[DFT-r2SCAN] amorphous InGaZnO4 quenched at 270 K/ps, O atom (bonded to 2 Ga and 1 Zn; 3.02 Å from the defect) at interstitial H (charge -1; as H on metal; nearest metals Zn at 1.7 Å, In at 1.9 Å, Zn at 2.6 Å, Ga at 2.8 Å and Ga at 3.0 Å) (remark: not checked against measurements; a learned potential made the glass; usually not the lowest form at this charge; without the cell's charged background, about 0.2 eV higher per unit of positive charge; with the core hole its sign may differ): initial-state O 1s core-level shift (CLS) from the mean O binding energy in the defect-free film = 0.09 eV, initial-state O 1s core-level binding energy shift relative to the same atom in the defect-free structure = 0.02 eV